At the HSE12s level, HgCd5Se3Te3 in Pm shows a theoretical band gap of 0.9 eV.
According to HSE06, Sc4SiSe3 in Cmmm has a bulk modulus of 85 GPa.